amorphous InGaZnO4 quenched at 3 K/ps, O atom (of a hydroxyl; neighbours Ga at 1.89 Å (which has 4 O), Zn at 2.03 Å (4 O), Zn at 2.13 Å (5 O); H at 1.018 Å; 1.02 Å from the defect) at interstitial H (charge +1; as a hydroxyl; nearest metals Ga at 2.2 Å, Zn at 2.4 Å, Zn at 2.4 Å, Zn at 2.5 Å and In at 2.7 Å), broadening of 1 eV, energy axis shifted so the ZnO peak matches experiment
functional: LAK with a full core hole on r2SCAN geometries
remark: such values missed their lab check; a learned potential made the glass
O K-edge onset energy (σ = 0.25 Mb): 534.14 eV
O K-edge absorption centroid position in the 528–548 eV window: 540.03 eV
O K-edge absorption peak energy (single peak): 539.4 eV

amorphous In-Ga-O with In:Ga = 1:5, O atom (neighbours Ga at 1.77 Å (which has 4 O), Ga at 1.82 Å (3 O); 2.96 Å from the defect) at an O vacancy (charge 0; the missing O was bonded to 3 Ga; nearest metals Ga at 1.5 Å, Ga at 1.5 Å, Ga at 3.4 Å, Ga at 3.7 Å and Ga at 3.7 Å), broadening of 1 eV, energy axis shifted so the ZnO peak matches experiment
functional: r2SCAN with a full core hole
remark: such values missed their lab check; a learned potential made the glass; includes a lasting rearrangement of the glass
O K-edge onset energy (σ = 0.25 Mb): 531.16 eV
O K-edge absorption centroid position in the 528–548 eV window: 538.94 eV
O K-edge XANES peak energy (peak 1 of 5): 532.7 eV
position of the 2nd of 5 oxygen K-edge absorption peaks: 534.9 eV
O K-edge absorption peak energy (3rd of 5 peaks): 538.0 eV
energy of the 4th of 5 peaks in the oxygen K-edge X-ray absorption spectrum: 541.4 eV